Computed values

Within DFT (PBEsol), CrO (P42/mmc) (remark: not the ground state) is found to have an a of 2.960 Å, a c-axis lattice parameter of 5.097 Å, a ρ_calc of 5.056 g cm⁻³ and an avg. NN distance r_NN of 1.953 Å.
intermetallic Sr₂PtZn₃ (R3̄m, no. 166) was studied in r2SCAN meta-GGA, where its c-axis resistivity scaling figure of merit (ρ_0λ) equals 13.49 10⁻¹⁶ Ω m².
intermetallic CrAu₃ (Pm3̄m, no. 221) was studied in WC, where its total magnetic moment per atom equals 1.13 μ_B/atom.
Mg₂Hg₂S₃Se (R3m, no. 160) (-2% (112̄0) biaxial strain) was studied in HSE06 hybrid DFT, where its mean atomic volume equals 24.6 Å³/atom.
Hf2ZrCN (R3m) was studied in SCAN+rVV10 (remark: doubtful: it includes the strain energy of another functional's geometry), where its E_f equals -1.31 eV/atom.
AsFCl₂ (Cm, no. 8) (at a pressure of 3 GPa) was studied in SevenNet-0+D3(BJ) (machine-learned potential), where its frequency of the lowest Γ-point optical mode (negative values denote imaginary frequencies) equals 67.10 cm^-1.
CsNa2Bi (Pmmn) (at 3 GPa) was studied in r2SCAN+SOC, where its computed bandgap equals 0.48 eV.
orthorhombic tridymite (SiO2) (C2221) (+2% biaxial strain in the (100) plane) was studied in DFT (PBEsol), where its strain-induced change in total energy equals 3.183 meV per atom and its average in-plane normal stress (+ tensile, − compressive) equals 1.673 GPa.
Within DFT (PBEsol), Cd₃SnS₃Te (R3m, no. 160) (using the Cd₃ZnS₃Te cell parameters) is found to have a frequency of the lowest Γ-point optical mode (negative values denote imaginary frequencies) of 38.89 cm^-1.
CdZn₂SSe₂ (Imm2, no. 44) was studied in HSE06 hybrid DFT, where its computed lowest direct band-gap energy E_dir equals 2.108 eV.
Within PET-OMat-S (machine-learned potential), Hf6NiGe2 (P-62m) (remark: without LO-TO splitting) is found to have an ω_max(Γ) of 221 cm^-1.
Within DFT-LDA, In₃SbSe₂ (I4/mmm, no. 139) is found to have a density of states N(E) averaged over approximately E_F ± 0.2 eV of 0.336 states/eV per atom.
Ag₄Ge₂S₄TeSe (Cm, no. 8) was studied in r2SCAN+D3(BJ)-ATM, where its computed bandgap equals 0.84 eV.
beta-ZrSi was studied in HSE06 hybrid DFT, where its density of states N(E) averaged over approximately E_F ± 0.2 eV equals 0.212 states/eV per atom.
TeS₂ (P3̄m1, no. 164) (+1.5% (0001) biaxial strain) was studied in r2SCAN+D3(BJ), where its a equals 3.846 Å, its c-axis lattice parameter equals 5.797 Å, its ρ_calc equals 4.286 g cm⁻³, its avg. NN distance r_NN equals 2.691 Å, its smallest first-neighbour distance of tellurium equals 2.691 Å and its distance from tellurium to the furthest atom in its first coordination sphere equals 2.691 Å.
Experimentally, As2Te3 (C2/m) has a formation enthalpy of -9 kcal/mol, or -0.0781 eV/atom (298 K). Within SevenNet-0+D3(BJ) (machine-learned potential), alpha-As2Te3 (C2/m) is found to have an E_f of -0.03 eV/atom.
Within SCAN0, RbKBaSnI6 (R3) is found to have a mean atomic volume of 49.6 Å³/atom.
Within r2SCAN meta-GGA, AlGaTe₃ (aluminum gallium telluride) (Cc, no. 9) (+2% biaxial strain in (100), no Poisson relaxation) (remark: without LO-TO splitting) is found to have an ω_max(Γ) of 332 cm^-1.
Within SOGGA, Ni3Zn2Al (Cmmm) is found to have an E_f of -0.41 eV/atom.
SnSe₂O₆ (P2₁/c, no. 14) (+1.2% (100) biaxial strain) was studied in DFT (PBEsol), where its frequency of the lowest Γ-point optical mode (negative values denote imaginary frequencies) equals 19.18 cm^-1.
Within r2SCAN meta-GGA, Li₂Hg₂PSb (R3m, no. 160) (-0.5% [11̄00] uniaxial strain) (remark: without LO-TO splitting) is found to have an ω_max(Γ) of 294 cm^-1.
Within HSE06 hybrid DFT, Cu₂ZnCl₄ (copper zinc chloride) (P4̄2m, no. 111) is found to have a frequency of the lowest Γ-point optical mode (negative values denote imaginary frequencies) of 48.60 cm^-1.
intermetallic Mo₂IrNi (Pmm2, no. 25) was studied in r2SCAN meta-GGA, where its E_f equals -0.15 eV/atom.
intermetallic CaMgAu₂Sn (I4̄m2, no. 119) was studied in TPSS, where its computed bandgap equals 0.00 eV.